DFT results

With DFT (r2SCAN), we obtain for Ta5Nb2Fe in Pbam a nearest neighbours (Ta–Fe) of 2.71 Å and a nearest neighbours (Ta–Nb) of 2.80 Å.